DFT results

Compound; Case; Functional; Remark; Valence band maximum below the vacuum level [eV]
InSbSTe2; atomically thin sheet; PW91; doubtful; 5.9
Bi3SbS3Te3; atomically thin sheet, +2% in-plane biaxial strain; HSE06@PBE; doubtful; 6.1
InSe; atomically thin sheet, +2% in-plane biaxial strain; LDA; -; 6.0
GeSe; atomically thin sheet; PW91; -; 4.7
InGaSe2; sheet, +3.2% uniaxial strain along a shortest lattice vector; HSE06@PBE; doubtful; 6.3
Sb4S3SeTe2; atomically thin sheet; r²SCAN; doubtful; 5.3
Ga4Te2SeS; atomically thin sheet, uniaxial ε = +2% along the shortest lattice translation; HSE06@PBE; doubtful; 6.0
GaSe; atomically thin sheet; r2SCAN+D3(BJ); -; 6.1
CdAs2SnS6; atomically thin sheet; GGA-PBE; -; 5.7
GaTe; sheet, +1% biaxial strain in its plane; HSE06@PBE; -; 5.6
Bi2In2SeTe5; atomically thin sheet; GGA-PBE; doubtful; 5.1
ordered BiBr1.5I1.5; atomically thin sheet, +1.2% in-plane uniaxial strain perpendicular to the shortest lattice vector; r²SCAN; doubtful; 7.1